Simulation summary

When rhombohedral Fe7TaSe16 (iron tantalum selenide) [R-3] is calculated with r2SCAN, the E_coh is 3.61 eV/atom.
When hexagonal SrNi2Ge (strontium nickel germanide) [P63/mmc] is calculated with r2SCAN, the magnetic moment is 0.00 μ_B/atom.
When cubic Mo3Sb7 (molybdenum antimonide) [Im-3m] is calculated with r2SCAN, the magnetic moment is 0.00 μ_B/atom.
We ran r²SCAN+rVV10 on monoclinic CrGa31Sb24As8 [Cm] and found that its calculated density is 5.54 g/cc, its ΔE vs. competing phases is 36 meV atom⁻¹, its E_coh is 3.19 eV/atom and its N(E_F) is 0.03 per eV per atom.
We ran r²SCAN+rVV10 on triclinic Cd8Zn3AuTe12 (cadmium zinc gold telluride) [P1] and found that its calculated density is 6.03 g/cc, its ΔE vs. competing phases is 41 meV atom⁻¹, its E_coh is 2.51 eV/atom and its N(E_F) is 0.29 per eV per atom.
We ran r2SCAN on the (110) surface of Hf6Co23 [Fm-3m] and found that its non-dissociative NH3 adsorption energy with the r2SCAN functional is -1.42 eV.
When FeCr4Sn3(PO4)8 [Cm] is calculated with r²SCAN+U, the E_form is -2.28 eV/atom.
When monoclinic Ca8Y7Bi8AlSe32 [Cm] is calculated with r2SCAN, the cell volume per atom is 28.8 A^3/atom.
We ran r²SCAN+rVV10 on orthorhombic NaSrTa2O6 (sodium strontium tantalum oxide) [Cmmm] and found that its calculated density is 7.55 g/cc, its ΔE vs. competing phases is 12 meV atom⁻¹, its E_coh is 6.77 eV/atom and its N(E_F) is 0.17 per eV per atom.
We ran the study of adsorption in BEEF-vdW (on RPBE's structures) on a (100)-oriented surface of monoclinic NiSi3 (nickel silicide) [P21/m] and found that its σ_BEEF-vdW(ΔE_ads(H)) is 0.13 eV.
When trigonal Ti2V4O9 (titanium vanadium oxide) [P-3c1] is calculated with r²SCAN+U+rVV10, the modulus of elasticity in shear is 96 GPa and the E is 251 GPa.
When MgGaAlS4 [I-4] is calculated with r2SCAN, the B_0 is 45 GPa.